First-principles data

Formula & Symmetry & Functional & Result \\
\hline
ordered Sr$_{0.25}$Ca$_{0.75}$O & Pm$\bar{3}$m, cubic & Boltzmann equation in r2SCAN & ratio of coherence conductivity κ$_{c}$ to total lattice thermal conductivity κ$_{L}$ at room temperature (BTE with the r2SCAN functional) 3.28 %; lattice thermal conductivity anisotropy ratio κ$_{max}$/κ$_{min}$ at room temperature (BTE, r2SCAN) 1.00; lattice thermal conductivity along the least conductive direction at room temperature (BTE, r2SCAN) 10.97 W/m-K; mode-averaged phonon linewidth normalized by frequency at room temperature with the r2SCAN meta-GGA 2.9 %; directionally averaged lattice contribution to the thermal conductivity at room temperature (DFT, r2SCAN) 10.97 W/m-K \\
Ba2AuAs & R-3m & Boltzmann equation in r2SCAN+rVV10 & ratio of coherence conductivity κ$_{c}$ to total lattice thermal conductivity κ$_{L}$ at room temperature (BTE with the r2SCAN functional) 5.43 %; lattice thermal conductivity anisotropy ratio κ$_{max}$/κ$_{min}$ at room temperature (BTE, r2SCAN) 1.15; lattice thermal conductivity along the least conductive direction at room temperature (BTE, r2SCAN) 1.27 W/m-K; mean relative phonon linewidth at room temperature (BTE, r2SCAN) 2.76 %; isotropically averaged lattice contribution to the thermal conductivity at room temperature (vdW-corrected r2SCAN) 1.4 W/m-K \\
cubic Hf3N4 & I-43d & Boltzmann equation in r2SCAN & ratio of coherence conductivity κ$_{c}$ to total lattice thermal conductivity κ$_{L}$ at room temperature (BTE with the r2SCAN functional) 8.91 %; lattice thermal conductivity anisotropy ratio κ$_{max}$/κ$_{min}$ at room temperature (BTE, r2SCAN) 1.00; lattice thermal conductivity along the least conductive direction at room temperature (BTE, r2SCAN) 6.65 W/m-K; mean relative phonon linewidth at room temperature (BTE, r2SCAN) 1.37 %; directionally averaged lattice thermal conductivity κ$_{L}$ at room temperature from the r2SCAN phonon BTE 6.65 W/m-K \\
ordered Cs$_{0.5}$Na$_{0.5}$SnSb & R$\bar{3}$m, rhombohedral & Boltzmann equation in r2SCAN+rVV10 & ratio of coherence conductivity κ$_{c}$ to total lattice thermal conductivity κ$_{L}$ at room temperature (BTE with the r2SCAN functional) 7.52 %; lattice thermal conductivity anisotropy ratio κ$_{max}$/κ$_{min}$ at room temperature (BTE, r2SCAN) 1.53; lattice thermal conductivity along the least conductive direction at room temperature (BTE, r2SCAN) 0.77 W/m-K; mean relative phonon linewidth at room temperature (BTE, r2SCAN) 4.42 %; directionally averaged lattice thermal conductivity κ$_{L}$ at room temperature from the r2SCAN phonon BTE 1.04 W/m-K \\
ordered PbAs$_{0.25}$P$_{0.75}$ & P$\bar{1}$, triclinic & Boltzmann equation in r2SCAN+rVV10 & ratio of coherence conductivity κ$_{c}$ to total lattice thermal conductivity κ$_{L}$ at room temperature (BTE with the r2SCAN functional) 4.66 %; lattice thermal conductivity anisotropy ratio κ$_{max}$/κ$_{min}$ at room temperature (BTE, r2SCAN) 2.09; lattice thermal conductivity along the least conductive direction at room temperature (BTE, r2SCAN) 0.79 W/m-K; mean relative phonon linewidth at room temperature (BTE, r2SCAN) 1.73 %; directionally averaged lattice thermal conductivity κ$_{L}$ at room temperature from the r2SCAN phonon BTE 1.30 W/m-K \\
Ca$_{2}$Mg(CO$_{3}$)$_{3}$ & P31c, trigonal & Boltzmann equation in r2SCAN & ratio of coherence conductivity κ$_{c}$ to total lattice thermal conductivity κ$_{L}$ at room temperature (BTE with the r2SCAN functional) 32.00 %; lattice thermal conductivity anisotropy ratio κ$_{max}$/κ$_{min}$ at room temperature (BTE, r2SCAN) 1.05; lattice thermal conductivity along the least conductive direction at room temperature (BTE, r2SCAN) 2.10 W/m-K; mean relative phonon linewidth at room temperature (BTE, r2SCAN) 3.90 %; directionally averaged lattice contribution to the thermal conductivity at room temperature (DFT, r2SCAN) 2.13 W/m-K \\
Be3SiAs2Se2 & Pmc21 & Boltzmann equation in r2SCAN & ratio of coherence conductivity κ$_{c}$ to total lattice thermal conductivity κ$_{L}$ at room temperature (BTE with the r2SCAN functional) 0.20 %; lattice thermal conductivity anisotropy ratio κ$_{max}$/κ$_{min}$ at room temperature (BTE, r2SCAN) 1.97; lattice thermal conductivity along the least conductive direction at room temperature (BTE, r2SCAN) 39.64 W/m-K; mean relative phonon linewidth at room temperature (BTE, r2SCAN) 0.24 %; directionally averaged lattice thermal conductivity κ$_{L}$ at room temperature from the r2SCAN phonon BTE 61.48 W/m-K; r²SCAN κ$_{l}$,avg at room temperature and grain size d = 20 nm 8.43 W/m-K \\
Cu$_{2}$BeSiSe$_{4}$ & I$\bar{4}$2m, tetragonal & Boltzmann equation in r2SCAN & ratio of coherence conductivity κ$_{c}$ to total lattice thermal conductivity κ$_{L}$ at room temperature (BTE with the r2SCAN functional) 1.60 %; lattice thermal conductivity anisotropy ratio κ$_{max}$/κ$_{min}$ at room temperature (BTE, r2SCAN) 1.26; lattice thermal conductivity along the least conductive direction at room temperature (BTE, r2SCAN) 6.84 W/m-K; mean relative phonon linewidth at room temperature (BTE, r2SCAN) 1.47 %; directionally averaged lattice thermal conductivity κ$_{L}$ at room temperature from the r2SCAN phonon BTE 8.00 W/m-K \\
BaAu$_{2}$SiSe$_{4}$ & I222, orthorhombic & Boltzmann equation in r2SCAN+rVV10 & ratio of coherence conductivity κ$_{c}$ to total lattice thermal conductivity κ$_{L}$ at room temperature (BTE with the r2SCAN functional) 7.16 %; lattice thermal conductivity anisotropy ratio κ$_{max}$/κ$_{min}$ at room temperature (BTE, r2SCAN) 3.20; lattice thermal conductivity along the least conductive direction at room temperature (BTE, r2SCAN) 0.51 W/m-K; mean relative phonon linewidth at room temperature (BTE, r2SCAN) 3.35 %; directionally averaged lattice thermal conductivity κ$_{L}$ at room temperature from the r2SCAN phonon BTE 1.06 W/m-K; orientationally averaged lattice contribution to the thermal conductivity for a crystallite size of 20 nm at room temperature (vdW-corrected r2SCAN) 0.640 W/m-K \\
ordered Ga$_{0.25}$Al$_{0.75}$As & I$\bar{4}$2m, tetragonal & Boltzmann equation in r2SCAN & ratio of coherence conductivity κ$_{c}$ to total lattice thermal conductivity κ$_{L}$ at room temperature (BTE with the r2SCAN functional) 0.00 %; lattice thermal conductivity anisotropy ratio κ$_{max}$/κ$_{min}$ at room temperature (BTE, r2SCAN) 1.04; lattice thermal conductivity along the least conductive direction at room temperature (BTE, r2SCAN) 46.19 W/m-K; mean relative phonon linewidth at room temperature (BTE, r2SCAN) 0.30 %; directionally averaged lattice contribution to the thermal conductivity at room temperature (DFT, r2SCAN) 47.3 W/m-K \\
NaDyF4 & P1 & Boltzmann equation in r2SCAN & ratio of coherence conductivity κ$_{c}$ to total lattice thermal conductivity κ$_{L}$ at room temperature (BTE with the r2SCAN functional) 23.00 %; lattice thermal conductivity anisotropy ratio κ$_{max}$/κ$_{min}$ at room temperature (BTE, r2SCAN) 1.28; lattice thermal conductivity along the least conductive direction at room temperature (BTE, r2SCAN) 1.93 W/m-K; mode-averaged phonon linewidth normalized by frequency at room temperature with the r2SCAN meta-GGA 3.7 %; directionally averaged lattice contribution to the thermal conductivity at room temperature (DFT, r2SCAN) 2.15 W/m-K \\
HgZn$_{2}$Be$_{7}$Te$_{10}$ & C2, monoclinic & Boltzmann equation in r2SCAN+rVV10 & ratio of coherence conductivity κ$_{c}$ to total lattice thermal conductivity κ$_{L}$ at room temperature (BTE with the r2SCAN functional) 2.74 %; r2SCAN+rVV10 anisotropy ratio (max/min) of the lattice thermal conductivity at room temperature 1.7; lattice thermal conductivity along the least conductive direction at room temperature (dispersion-corrected r2SCAN) 3.88 W/m-K; directionally averaged lattice thermal conductivity κ$_{L}$ at room temperature from the r2SCAN phonon BTE 5.47 W/m-K \\